First-principles data

Within r²SCAN, a neutral Ge self-interstitial (Ge(i)) in GeSi8C (Imm2, #44) (50-atom cell, from the pure elements) (remark: doubtful: a reported test of magnetic order or of stability may not show what is said of it) is found to have a defect formation enthalpy ΔH_f of -0.96 eV.